First-principles data

At the AM05 level, ordered RhBiSe₀.₅S₀.₅ [No. 4] (remark: doubtful: it includes the strain energy of another functional's geometry) shows an energy of mixing from RhBiSe and RhBiS in the P213 structure of 8.998 meV/atom.